formula & space group & theory & bulk elastic modulus [GPa] \\
\hline
MnFe$_2$Ni$_9$ & P$\bar{3}$m1, No. 164 & MEAM (force field) & 182 \\